DFT results

NdCd(110) (Pm-3m) on top of MnTiO3(01-12) (R-3) was studied in r²SCAN+rVV10, where its shortest interatomic distance across the interface equals 2.33 angstrom and its interface dipole potential step ΔV equals 0.0894 eV. Within r²SCAN+rVV10, Fm-3m TaC(100) on P42/mnm MgH2(100) is found to have a shortest interatomic distance across the interface of 1.88 angstrom and an interface dipole potential step ΔV of -0.191 eV.